Computed values

Task: estimate the HISS+SOC result for Mg3Pt4Zr in Im-3m, cubic.
Answer: average DOS within approximately ±0.2 eV of the Fermi level 0.469 states/eV per atom

Task: estimate the GFN1-xTB (tight binding) result for Al2As3Ga2Sb in Cmm2, orthorhombic (remark: without LO-TO splitting).
Answer: maximum zone-center phonon frequency (no LO-TO splitting) 335 cm⁻¹